Simulation summary

compound, symmetry, theory, result
Rb4P2Se9, "C2/c, no. 15", r2SCAN+rVV10, crystallographic density D_x 3.86 g/cm^3; decomposition energy ΔE_d (compound minus competing phases) -6 meV/atom; E_coh per atom 3.11 eV/atom
BiSc3Te2 (bismuth scandium telluride), "Immm, no. 71", "phonons alone in r2SCAN, at 300 K", 300 K mean free path of conduction electrons 3.82 nm